## thermal atomic layer deposition of ruthenium on Ru(10-15) from ruthenium acetylacetonate (Ru(acac)3) and N2H4, doses: 10 Pa for 2 s then 100 Pa for 10 s, with 5 s purges, acac: acetylacetonate
a mean-field microkinetic model on rev-vdW-DF2 (worse than guessing on published processes) results
remark: this model missed its lab check; every site acts as a step edge in the model; the precursor already loosens a ligand as it lands; the model has no sink for the precursor's carbon, so any that stays limits growth; no growth of Ru, with solid C favoured; that may be false, as this functional puts deposition too far uphill
net Ru growth per cycle (200 °C): 0.00 atoms/nm²
net Ru growth per cycle (300 °C): 0.010 atoms/nm²